Formula	Symmetry	Case	Method	Remark	Result	experiment
Y2Sc2InN5	C2/m	-	DFT (PBEsol)	-	mh* (harmonic average over directions) 0.561 m_e; Hill-averaged shear modulus GH 119.5 GPa; Young's modulus (Voigt–Reuss–Hill average) 294.4 GPa; Poisson's ratio (Hill) 0.232; polycrystalline longitudinal sound velocity 7.610 km s⁻¹	-
delafossite InCuO2(11-20) slab	R-3m	d_slab = 5.0 Å	HSE06+D3(BJ)	-	IP 5.24 eV	-
IrMn3	P63/mmc	-	MACE-MPA-0 (machine-learned potential)	-	heat of formation -0.21 eV per atom	-
Hf2Ge3SiN8	Pm	-	AM05	-	CBM effective mass 0.34 m_e	-
rock-salt LuBi	Fm-3m	(001) surface, 9.2 Å film	DFT (r2SCAN)	-	electron work function 3.74 eV	-
monoclinic Cu2GeS3(010) slab	-	d_slab = 11.3 Å	DFT (PBE)	-	mean distance to the closest neighbouring atom 2.257 angstrom; separation of the film's two opposite outermost atomic planes 9.861 angstrom; closest atom–atom distance 2.210 angstrom	-
Fe4SeS3	-	atomically thin sheet	WC	-	calculated E_gap 0.00 eV	-
CaCsH3	R-3m	sodium on the calcium site (NaCa), biaxially strained by -1% in the ordered crystal's own (111) plane, 1 out of 7	DFT (LDA)	-	ΔE_sub 3.61 eV	-
Janus PtSSe	-	neutral vacant sulfur site (VS), 27-atom simulation cell, with respect to the elemental phases	DFT (PBE)	doubtful: it includes the strain energy of another functional's geometry	E_f 1.61 eV	-
WZnO4(001) slab	P2/c	d_slab = 5.0 Å	DFT (PBE)	-	mean distance to the closest neighbouring atom 1.816 angstrom; separation of the film's two opposite outermost atomic planes 4.267 angstrom; closest atom–atom distance 1.796 angstrom	-
BaHfAl4	R3m	neutral Hf vacancy, under +1% of biaxial strain in the (111) plane, 24-atom cell, from the pure elements	DFT (PBE)	-	E_f -0.13 eV	-
Au3Na2	-	(100) thin film, thickness of about 7 Å, with substitution of the outermost Au by Ni	DFT (PBE)	-	net spin moment 0.30 μB/atom	-
MgZnO2	P-4m2	-	PBEsol+U	-	volume 11.9 Å³ per atom	-
PbGeSi6C6Sn2	Pm	-	r²SCAN+SOC	-	near-Fermi-level density of states (DOS, window half-width ≈ 0.4 eV) 0.151 states/eV per atom	-
Pt6Si3Ge	C2/m	-	RPBE	-	near-Fermi-level density of states (DOS, window half-width ≈ 0.4 eV) 0.358 states/eV per atom	-
TiSi(100) slab	Cmmm	d_slab = 7.2 Å	MACE-MPA-0 (machine-learned potential)	-	surface formation energy 1.78 J/m^2	-
rutile RhO2(100) slab	-	d_slab = 11.2 Å	DFT (PBEsol)	-	surface formation energy 1.80 J/m^2	-
α-PbO2-type TiO2(100) slab	-	d_slab = 9.1 Å	SevenNet-l3i5 (machine-learned potential)	-	surface formation energy 1.09 J/m^2	TiO2 (rutile, P42/mnm): mean surface energy = 2.2 J/m² (anhydrous surface)
CuPt-ordered In2PAs	-	silicon on the indium site (SiIn) (next to 3 As and 1 P), 1 of 14 replaced	DFT (r2SCAN)	-	cell parameter a 4.218 angstrom; lattice constant c 20.84 angstrom; ⟨d⟩ from the doped site to its 4 NNs 2.370 angstrom; relative change in volume per atom -1.075 %	-
SnGe2(11-20) slab	P3m1	film thickness: 4.2 Å, termination: H	DFT (PBE)	-	IP 4.88 eV	-
Pb4S2SeTe	C2/m	(100) surface, 21.1 Å film	HSE06@PBE	-	IP 5.36 eV	-
Cr2CdSe4 spinel	-	neutral vacant chromium site (VCr), 28 atoms per supercell	DFT (PBEsol)	-	calculated HOMO-LUMO gap 0.000 eV	-
Ge2Sb2Te5	Cm	lead on the antimony site (PbSb) (site 1 of 2), 1 of 8 replaced	MS2	doubtful: it includes the strain energy of another functional's geometry	ΔE_sub -0.15 eV	-
VTiSi4(110) slab	F222	d_slab = 4.1 Å	PET-MAD-S 1.6 (machine-learned potential)	-	surface formation energy 2.00 J/m^2	-